Calculated properties

HSE06 hybrid DFT run on wurtzite AlN (space group P63mc), Ga on Al's site next to interstitial N, charge +1, spin 1, about Cs symmetry, nucleus: N with 4 Al at 1.84 to 1.91 Å, 3.63 Å from the atom with the most spin, mean of 2 alike finished: spin-up minus spin-down p occupation in the atom's PAW sphere = 0.018 electrons
HSE06 hybrid DFT run on monoclinic HfO2 (space group P21/c), N on O's site next to interstitial Cu, charge -1, spin 1/2, on the O site with 4 Hf at a mean 2.20 Å, about C1 symmetry, nucleus: O with 1 Cu at 1.97 Å and 3 Hf at 2.10 to 2.20 Å, 1.97 Å from the atom with the most spin (remark: this charge is never the stable one) finished: spin-up minus spin-down p occupation in the atom's PAW sphere = 0.047 electrons
HSE06 hybrid DFT run on IGZO (space group P2/m), Ir replacing Ga (IrGa), Ga and Zn ordered in rows, charge 0, spin 1, about Cs symmetry, nucleus: O with 2 Zn at 1.96 Å, 1 Ga at 2.04 Å and 1 Ir at 2.10 Å, 2.1 Å from the atom with the most spin finished: spin-up minus spin-down p occupation in the atom's PAW sphere = 0.151 electrons
HSE06 hybrid DFT run on alpha-Al2O3 (space group R-3c), Mn on Al's site, charge -1, spin 5/2, about C3 symmetry, nucleus: O with 3 Al at 1.80 to 1.92 Å and 1 Mn at 1.99 Å, 1.99 Å from the atom with the most spin, mean of 3 alike finished: spin-up minus spin-down p occupation in the atom's PAW sphere = 0.032 electrons